First-principles data

PW91 run on hexagonal Ir6TaGeSi (No. 174) finished: formation energy from the elements = -0.21 eV atom⁻¹
GGA-PBE run on ZrW2MoN4 (P2/m), +1.6% uniaxial strain along [100], other dimensions held (remark: doubtful: the k-mesh, or the interpolation on it, may be too coarse) finished: electronic density of states near the Fermi level (within about 0.2 eV) = 0.426 states/eV per atom
HSEsol run on rhombohedral ordered In0.5Ga0.5P (No. 160), using the InGaAs2 cell parameters finished: calculated band gap = 0.85 eV; vs experiment: unstrained In0.5Ga0.5P (CuPt-ordered, R3m): band gap 1.85 eV (298 K, ordered alloy, smallest gap observed)
GGA-PBE run on CdAs2O6 (P-31m), on the lattice of MnAs2O6 finished: average nearest-neighbor distance = 1.896 Å, mean distance between the cadmium site and the 6 closest atoms = 2.275 Å
RPBE run on monoclinic SiCO4 (No. 9) (remark: doubtful) finished: directionally averaged hole effective mass (harmonic mean) = 4.481 m₀
GGA-PBE run on AlTaO4 (I41md) finished: unit-cell edge length a = 6.534 Å, c lattice constant = 5.960 Å, ρ = 7.098 g/cm³, average nearest-neighbor distance = 1.919 Å, distance from oxygen to the closest atom in its first coordination shell = 1.901 Å, longest O bond length in the first coordination shell = 2.059 Å; vs experiment: AlTaO4 (alumotantite, Pbcn): density 7.47 g/cm³
GGA-PBEsol run on monoclinic ordered Mg0.25Cd0.5Zn0.25O (No. 6), under biaxial strain of -0.8% in the (100) plane finished: V/N = 13.7 Å³/atom
revPBE+SOC run on tetragonal KMgYN2 (No. 115), at 1 gigapascals (remark: doubtful) finished: directionally averaged hole effective mass (harmonic mean) = 2.643 m₀